- aqueous [GaCl2(H2O)4]⁺, octahedral, singlet: B3LYP-D4/C-PCM with 12 explicit outer waters average bond distance r(Ga–Cl) 2.340 Å, ⟨r(Ga–OH2)⟩ 2.029 Å, number of solute–H···OH₂ hydrogen bonds to the outer waters 7, total number of HBs accepted from the outer solvating waters 1